Computed values

Bi3Po4 (R-3m)
functional: r2SCAN+rVV10
cell volume per atom: 36.4 Å3/atom

inverse perovskite Sc$_3$AlN
functional: DFT-r2SCAN
electrical resistivity due to phonon scattering at room temperature in the direction of highest conductivity (r²SCAN plus any spin-orbit coupling correction): 22.53 micro-ohm cm